Computed values

[r²SCAN] (110)-oriented Nb4Ru5Zn surface [#123], film thickness 8.9 Å: avg. NN distance rNN = 2.580 Å, height difference between the highest and lowest nuclei in the film = 7.133 Å, shortest interatomic contact = 2.459 Å
[r²SCAN] (11-20)-oriented BaSrPtZn surface [#160], film thickness 4.4 Å: avg. NN distance rNN = 2.741 Å, height difference between the highest and lowest nuclei in the film = 3.081 Å, shortest interatomic contact = 2.476 Å
[HSE06] (100)-oriented Cs2AgAuCl6 surface [#139], film thickness 10.8 Å: avg. NN distance rNN = 2.589 Å, height difference between the highest and lowest nuclei in the film = 10.81 Å, shortest interatomic contact = 2.289 Å
[r²SCAN] (10-10)-oriented Sc3Rh4Zn surface [#166], film thickness 3.8 Å: avg. NN distance rNN = 2.514 Å, height difference between the highest and lowest nuclei in the film = 2.850 Å, shortest interatomic contact = 2.354 Å